CaZrIrO6 in #163
functional: r2SCAN meta-GGA
number of electrons in occupied 4d states per Zr atom: 1.7
Zr 4d-band center vs. VBM (occupied states): -3.71 eV
number of electrons in occupied 5d states per Ir atom: 6.0
Ir 5d-band center vs. VBM (occupied states): -5.04 eV
number of electrons in occupied 2p states per O atom: 4.9
O 2p-band center vs. VBM (occupied states): -2.83 eV

antipolar orthorhombic ZrO2
functional: r2SCAN meta-GGA
C11: 379 GPa
C12: 187 GPa
C13: 168 GPa
C22: 286 GPa
C23: 94.7 GPa
C33: 365 GPa